Computed values

## InGaZnO4 with an amorphous structure, Zn atom (bonded to 4 O; 2.53 Å from the defect) at interstitial H (charge +1; as a hydroxyl; nearest metals Zn at 2.5 Å, Zn at 2.5 Å, In at 2.6 Å, Zn at 2.7 Å and Ga at 3.1 Å)
r²SCAN results
remark: such values missed their lab check; a learned potential made the glass; includes a lasting rearrangement of the glass; the sign means little, as η is near 1
quadrupole coupling C_Q of ⁶⁷Zn: -28.4 MHz
field-gradient asymmetry η: 0.92